Computed values

formula, symmetry, system, theory, remark, result
amorphous In-Ga oxide (In:Ga = 1:5), -, "In atom (bonded to 6 O; 3.60 Å from the defect) at an O vacancy (charge +2; the missing O was bonded to 1 In and 2 Ga; nearest metals Ga at 2.1 Å, In at 2.3 Å, Ga at 3.1 Å, Ga at 3.5 Å and In at 3.6 Å)", r2SCAN, "not checked against measurements; a learned potential made the glass; without the cell's charged background, about 0.2 eV higher per unit of positive charge; with the core hole its sign may differ", initial-state contribution to the In 1s binding energy shift from the average over In atoms in the defect-free film -0.39 eV; initial-state ΔBE(In 1s) vs. the same atom without the defect 0.05 eV
pristine InP(110) surface, -, "etch step *InCl2 + Cl2(g) → *InCl2-Cl + Cl (on 1 P), where Cl is shared with In (Cl2 splitting its Cl-Cl bond; once the site has reacted with 2 Cl2), lateral cell area of 1.47 nm²", ωB97M-V//r2SCAN+rVV10, not checked against measurements; a barrierless path may exist; a higher saddle may lie on the way; a lower path may exist; the reference surface relaxed to a lower form; the saddle covers only a later part of the step, "forward activation energy, relative to the initial state (IS) 0.97 eV; transition-state energy relative to the separated reactants -2.58 eV"
α-cristobalite SiO2(101) with 4.9 single silanols per nm², -, "reaction O-SiH2(NEt2)* + H2 → O-SiH3* + HNEt2 (co-reactant's ligand exchange; following O-H* + SiH2(NEt2)2 → O-SiH2(NEt2)* + HNEt2; the grafted Si is bonded to one O of the surface), 1.63 nm² cell", HSE06-D3(BJ)//r2SCAN+rVV10 with a CCSD(T) cluster correction, r2SCAN+rVV10 missed its lab check on barriers; a lower path may exist, "ΔE‡ relative to the adsorbed reactants 2.07 eV; transition-state energy relative to the separated reactants 2.02 eV; E_a,rev (from adsorbed products) 1.63 eV; overall E_a (max. rise from any state to a later state, incl. desorption) 2.07 eV"
the transition state of the gas-phase silylation Rh(Me-amd)(CO)2 + Si2H6 → Rh(SiH3)(CO)2 + SiH3N(C(CH3)(NCH3))(CH3), -, "singlet path, step 1 of 2; Me-amd: N,N'-dimethylacetamidinate", ωB97X-D3(BJ), -, d(Si–N) for the bond formed by the reaction 2.85 angstrom; Mayer bond order (MBO) of the Si–N bond created during the reaction 0.00
monoclinic ZrO2, "P21/c, No. 14", "complex formed by magnesium replacing zirconium and yttrium replacing zirconium (MgZr–YZr), charge 0, spin 1/2, about C1 symmetry, nucleus: Zr with 7 O at 2.06 to 2.32 Å, 2.32 Å from the atom with the most spin", PBEsol on HSE06 geometries, the isotropic part is numerically unsure by about 3 MHz; the isotropic part lacks core polarization, ⁹¹Zr isotropic hyperfine coupling constant 3.88 MHz
the gas-phase dissociation Co(NH2)(cod) → Co(NH2) + cod, -, "cod: 1,5-cyclooctadiene", B2GP-PLYP-D3(BJ)//ωB97X-D3(BJ), not checked against measurements; spin-contaminated, 0 K bond dissociation energy 1.93 eV
gaseous WCl5(OtBu), -, name: (tert-butoxo)pentachlorotungsten, PBE0-D3(BJ)//ωB97X-D3(BJ), not checked against measurements; the ion is at best metastable, IE_ad 9.34 eV
an N vacancy with added H near the interface of Si3N4 on the polar faces of GaN, -, "6.0 Å into the GaN from interface 2, the N face, (000-1), of GaN against Si3N4", HISS, one site in one model; shallow levels aren't counted; the passivant doesn't stay bonded at the defect, equilibrium trap charge state with the Fermi level at E_v of GaN 2 e; most stable defect charge when the Fermi energy is at the bottom of the GaN conduction band 0.00 e
"In-Ga-Zn oxide (amorphous, 3:2:1 metal atomic ratio)", -, "10 O atoms (those within 4 Å of the defect) at an O vacancy (charge +2; the missing O was bonded to 2 In and 1 Ga; nearest metals Ga at 2.3 Å, In at 2.5 Å, In at 2.6 Å, Zn at 2.9 Å and In at 3.1 Å)", r2SCAN, "not checked against measurements; a learned potential made the glass; without the cell's charged background, about 0.2 eV higher per unit of positive charge", "mean O 1s ΔBE (initial state, same atoms, defective minus defect-free) -0.04 eV"
a-GaZnO (Ga:Zn = 1:2), -, "O atom (bonded to 1 Ga and 2 Zn; to 2 Ga and 1 Zn without the defect; 1.80 Å from the defect) at an O vacancy with one H 3.8 Å away (charge -1; as H on metal; the missing O was bonded to 2 Ga and 1 Zn; the metals nearest to the vacant site are Zn at 1.7 Å, Ga at 1.8 Å, Zn at 2.1 Å, Zn at 2.4 Å and Zn at 2.8 Å)", r2SCAN, "such values missed their lab check; a learned potential made the glass; metals trap two of the electrons, and in HSE06 such forms are almost never as stable as charge +1; the sign means little, as η is near 1", ¹⁷O NMR quadrupolar coupling parameter C_Q 3.81 MHz; quadrupole asymmetry parameter η 0.96
GaAs (gallium arsenide), -, "arsenic self-interstitial (As(i)), total magnetic moment 1 μB for q = 0 and 0 μB for q = -1, metastable configuration at q = 0", DD-r2SCAN, -, generalised configuration coordinate offset ΔQ between the 0 and -1 charge states 8.03 amu^½ Å; peak atomic displacement for the 0/-1 charge-state pair 0.37 angstrom
ZnO (zinc oxide), -, "complex formed by nitrogen replacing oxygen and a zinc monovacancy (NO–VZn), total magnetic moment 1 μB for q = 0 and 2 μB for q = -1, metastable configuration at q = 0", HSE06 + one-dimensional multiphonon theory, "one charge is never the lowest (negative U); may be a broken-symmetry spin state; from an extrapolated curve; near or past the s-wave limit, so it only shows fast capture; such values missed their lab check badly, and real capture can be far faster", "direct MPE hole capture cross section at 300 K (initial charge -1) 7.6e-13 cm²; direct MPE hole capture cross section at 150 K (initial charge -1) 1.4e-12 cm²; direct MPE hole capture cross section at 450 K (initial charge -1) 5.4e-13 cm²; nonradiative hole capture coefficient at 300 K, direct multiphonon emission, for a centre initially in charge state -1 6.8e-06 cm³/s; activation energy of the hole capture cross section near 300 K for charge state -1 -0.02 eV"
amorphous SiO2 between Mo(110) electrodes with 1.8 more O per nm², -, "Mo atom (bonded to 1 N at 2.14 Å, 8 Mo at 2.58 to 3.19 Å and 1 Si at 2.58 Å; bonded to the added N; in the electrode's outer plane) at N on O's site (1.5 Å outside the electrode's outer plane) in a stack", r2SCAN ΔSCF, "atoms' shifts narrowly missed their lab check; one small model of the interface; the stack has a lower, rebuilt form", ΔE_B(Mo 3d) relative to the same atom in the defect-free system -0.16 eV
amorphous In-Ga-Zn oxide (In:Ga:Zn = 2:1:3), -, "Zn atom (neighbours O at 1.94, 1.95, 1.97 and 2.06 Å; nearest metal In at 3.06 Å; 2.56 Å from the defect) at an O vacancy with one H 2.1 Å away (charge 0; as H on metal; the missing O was bonded to 2 In, 1 Ga and 1 Zn; the metals nearest to the vacant site are In at 1.7 Å, In at 1.8 Å, Ga at 2.5 Å, Zn at 2.6 Å and Zn at 3.2 Å)", LAK on r2SCAN geometries, not checked against measurements; a learned potential made the glass; the isotropic part lacks core polarization; this form is never the stable one in HSE06, isotropic ⁶⁷Zn hyperfine coupling constant -9.2 MHz; smallest-magnitude ⁶⁷Zn A-tensor principal component -7.9 MHz; principal ⁶⁷Zn hyperfine coupling constant of intermediate magnitude -9.8 MHz; largest-magnitude principal value of the ⁶⁷Zn hyperfine tensor -9.9 MHz
(111) face of bare nickel, -, "ordered monolayer of the carboxylic acid C5H10O2 (R-COOH → RCOO* + ½ H2, R = butyl), grafting density 3.85 molecules/nm², 1 per simulation cell", BEEF-vdW on rev-vdW-DF2 geometries, not checked against measurements, energy change per molecule on reaction of the gas with the uncoated surface (negative if energy is released) -0.85 eV; work function of the bare surface 5.28 eV
cubic Sc2O3, Ia-3, "Pb on Sc's site, on the 8a site with 6 O neighbours at a mean 2.12 Å", r2SCAN, -, "Q_Bader(Pb), q = +1 2.18 e; Q_Bader(Pb), q = -1 1.33 e"
amorphous In-Ga-Zn oxide (In:Ga:Zn = 1:4:1), -, "Ga atom (bonded to 4 O; 3.33 Å from the defect) at interstitial H (charge -1; as a hydroxyl; nearest metals Ga at 2.4 Å, Ga at 2.5 Å, In at 2.5 Å, Ga at 3.3 Å and Ga at 3.5 Å)", r2SCAN, "not checked against measurements; a learned potential made the glass; the structure isn't a minimum in HSE06; metals trap two of the electrons, and in HSE06 such forms are almost never as stable as charge +1; includes a lasting rearrangement of the glass; without the cell's charged background, about 0.2 eV higher per unit of positive charge; with the core hole its sign may differ", initial-state contribution to the Ga 1s binding energy shift from the average over Ga atoms in the defect-free film 0.17 eV; initial-state ΔBE(Ga 1s) vs. the same atom without the defect -0.05 eV
OH-terminated amorphous InGaZnO4 (6.9 OH nm⁻²), -, "band of the Si-O stretch of O bonded to Ga and Si (mixed with the Ga-O stretch of O bonded to Ga and Si; 2 modes per cell) at the reacting site after the step O-H* + O-SiMe2(NMe2)* → (O)2SiMe2* + HNMe2 (earlier: SiMe2(NMe2)2 binds at O-H and loses NMe2 as HNMe2), lateral cell size 1.2 nm²", r2SCAN+rVV10, "such values missed their lab check in r2SCAN+rVV10; one small patch, and a learned potential made the glass; the product may have lower forms", "lowest harmonic normal-mode frequency within the band 946 cm^-1; max. harmonic freq. in the band 963 cm^-1; harmonic vibrational wavenumber for light polarised along the surface normal 949 cm^-1; band position (harmonic, electric vector parallel to the surface) 956 cm^-1"
diffusion of subsurface C toward the stepped Ru(10-15) surface, -, "1.0 C atoms/nm², from the most stable subsurface site within 2.15 Å of the surface to the most stable surface site", rev-vdW-DF2, "not checked against measurements; a lower route may have been missed; not the effective barrier, as the route passes a lower minimum that would trap the atom", "energy of the saddle point relative to the starting site, without zero-point energy 0.10 eV"
amorphous HfO2 on an amorphous SiO2 substrate, -, Hf atom (bonded to 4 O at 1.95 to 2.09 Å and 2 F at 2.11 to 2.24 Å; bonded to the added F; 0.6 Å into the amorphous HfO2 from the interface) at an O vacancy with added 2 F (charge 0; 0.8 Å into the amorphous HfO2 from the interface) in a stack, r2SCAN ΔSCF on HSE06 geometries, atoms' shifts narrowly missed their lab check; one small model of the interface; includes a wider rearrangement of the stack; the frozen core made Hf's shifts 21% too large in test molecules, E_B − ⟨E_B⟩ for Hf 4f (average taken inside the amorphous HfO2 without the defect) 0.61 eV
second transition state in the aqueous oxidation of the Si-Si bond of Si(OH)3-SiH2BH3⁻ (a cluster model of boron-doped silicon) by peracetic acid, -, "3 further explicit waters, etchant at 1 mol/L, multistep oxidation; at this point: H transfer", B3LYP-D4/C-PCM, -, distance between the central Si and the leaving Si 2.358 angstrom; magnitude of the imaginary vibrational frequency 488 cm^-1
β-Si3N4(0001) with NH2 and NH coverages of 6.0 and 6.0 nm⁻², -, "band of the antisymmetric Si-N stretch of NH bonded to two Si (2 modes per cell) at the reacting site before the step N-H* + HfBr4 → N-HfBr3* + HBr, lateral cell size 1.5 nm²", PBEsol, "not checked against measurements; less sure, as it couples to atoms that were held; rough, from few k-points", per-cell infrared absorption intensity summed over x and y in the surface plane 810 km/mol
reaction Rh(C2H4)2(acac)* → Rh(C2H4)2* + acac* on Rh(211) precovered with 1.7 acac per nm², -, "1.78 nm² cell, acac: acetylacetonate", r2SCAN+rVV10//rev-vdW-DF2, the same calculation in rev-vdW-DF2 missed its lab check on clean surfaces' barriers; a lower path may have been missed; any barrier to entering the layer is left out; DFT didn't follow the whole path; the slab's lower magnetic state isn't used, apparent activation energy relative to the gas-phase reactant -1.33 eV
wurtzite Al0.67Sc0.33N(0001) capacitor with short-circuited Pt(111) electrodes, -, "8 cation planes thick, ordered alloy with zigzag chains of the rarer cation, fcc Pt strained to fit the film, abrupt single-domain model, with Sc in place of all the outermost cations at its top interface, polarized toward the top interface, at the interface that the polarization points away from", r2SCAN+rVV10, not checked against measurements, density of atomic contacts across the interface between film-side N and electrode-side Pt 10.9 per nm²; min. contact length (film N to electrode Pt) 2.09 angstrom; mean contact distance between the film's nitrogen and the electrode's platinum atoms 2.11 angstrom; density of atomic contacts across the interface between film-side Sc and electrode-side Pt 14.5 per nm²; min. contact length (film Sc to electrode Pt) 2.68 angstrom; mean contact distance between the film's scandium and the electrode's platinum atoms 3.33 angstrom